First-principles data

crystal  symmetry  theory  plasma energy [eV]  root-mean-square Fermi velocity [×10⁵ m/s]  product of resistivity and mean free path [×10⁻¹⁶ Ω m²]  smallest intraband plasma frequency [eV]  largest principal plasma frequency [eV]  figure of merit ρλ along the optimal transport axis [×10⁻¹⁶ Ω m²]
Zr2MoGa  P4/mmm  r2SCAN meta-GGA  4.31  5.07  14.1  3.66  5.37  9.32
Rh$_{4}$GeSi$_{3}$  Pm, no. 6  r2SCAN meta-GGA  2.60  3.41  26.6  1.31  3.61  14.6
In$_{2}$SnSe$_{4}$  C2/m, no. 12  r²SCAN+rVV10  0.49  2.70  597  0.33  0.61  438
La$_{2}$Rh$_{4}$GeAs$_{3}$  P$\bar{4}$m2, no. 115  r2SCAN meta-GGA  3.58  4.01  16.3  1.91  4.17  12.1